DFT results

r2SCAN ΔSCF on r2SCAN+rVV10 geometries run on Si(111) surface with each outermost Si atom capped by one H atom, Hf atom (in Cl3Hf; bonded to 3 Cl, and to Si of the surface) of the adsorbed product of the step Si-H* + HfCl4 → Si-HfCl3* + HCl, 0.87 nm⁻² coverage (remark: not checked against measurements; the product may have lower forms; less sure, as electrons probably drifted into a level that the hole pulls down; less sure for a transition metal in a compound) finished: Hf 4f7/2 core-level shift with respect to Hf bound to 4 Cl atoms in gaseous HfCl₄ = -2.49 eV, final-state relaxation contribution to the Hf 4f7/2 chemical shift from hafnium bonded to 4 chlorine atoms in the free HfCl₄ molecule = -2.20 eV
harmonic transition-state theory on RPBE//rev-vdW-DF2 run on surface reaction CCHCHCHC_ads → CCHCHCC_ads + H_ads on NiAl(110), Al/Ni termination (remark: a much lower path may exist) finished: log10 kf(200 °C) in s⁻¹ = -10.0, log10 kf(300 °C) in s⁻¹ = -6.0, log10 kf(400 °C) in s⁻¹ = -3.2, log10 of the reverse rate coefficient in s⁻¹ per surface site at 300 °C, for unit coverages of the reacting species = -0.1